DFT results

## α-thorium disilicide
r²SCAN results
mass per unit volume: 7.77 g cm⁻³
ΔE vs. competing phases: 14 meV atom⁻¹
E_coh: 5.71 eV/atom
DOS(EF): 0.68 per eV per atom
expt.: density = 7.79 g/cm³ (α, tetragonal, theoretical (X-ray) density)

## tetragonal Nd2ThN3 (space group I4/mmm, No. 139)
GGA-PBEsol results
mass per unit volume: 9.32 g cm⁻³
DOS(EF): 0.23 per eV per atom

## ZnV2O6 (space group Pm)
r²SCAN results
mass per unit volume: 3.76 g cm⁻³
ΔE vs. competing phases: 38 meV atom⁻¹
E_coh: 5.39 eV/atom
expt.: ZnV2O6 (C2): density = 4350 kg/m³

## ErBO3 (space group R-3c)
r²SCAN results
mass per unit volume: 6.53 g cm⁻³
ΔE vs. competing phases: 23 meV atom⁻¹

## orthorhombic palladium diantimonide (space group Pnnm, No. 58)
r²SCAN results
mass per unit volume: 8.10 g cm⁻³
ΔE vs. competing phases: -42 meV atom⁻¹
E_coh: 3.41 eV/atom
DOS(EF): 0.41 per eV per atom
expt.: PdSb2 (pyrite, Pa-3): density = 8.625 g/cm³ (298 K)

## rhombohedral PbTeI6 (space group R3, No. 146)
rev-vdW-DF2 results
mass per unit volume: 5.40 g cm⁻³

## tetragonal HgZnSiTe4 (space group I-4, No. 82)
r2SCAN+rVV10 results
mass per unit volume: 6.22 g cm⁻³
ΔE vs. competing phases: 22 meV atom⁻¹
E_coh: 2.69 eV/atom

## La4Mg (space group I4/m)
r²SCAN results
mass per unit volume: 5.63 g cm⁻³
ΔE vs. competing phases: 22 meV atom⁻¹
DOS(EF): 1.22 per eV per atom

## monoclinic RbAcSiSe4 (space group P21/m, No. 11)
r2SCAN+rVV10 results
mass per unit volume: 5.07 g cm⁻³
ΔE vs. competing phases: -54 meV atom⁻¹
E_coh: 4.43 eV/atom

## monoclinic sodium azide (space group Cm, No. 8)
r²SCAN results
mass per unit volume: 1.92 g cm⁻³
ΔE vs. competing phases: 29 meV atom⁻¹
E_coh: 3.96 eV/atom
expt.: NaN3 (F5_1, trigonal, R-3m): density = 1.846 g/cm³

## cubic Th3Al2C (space group P4132, No. 213)
r²SCAN results
mass per unit volume: 9.06 g cm⁻³
ΔE vs. competing phases: 139 meV atom⁻¹
E_coh: 5.70 eV/atom
DOS(EF): 0.89 per eV per atom

## orthorhombic Sr3Zr2O7 (space group Cmc21, No. 36)
r2SCAN+rVV10 results
mass per unit volume: 5.26 g cm⁻³
ΔE vs. competing phases: 11 meV atom⁻¹
E_coh: 6.69 eV/atom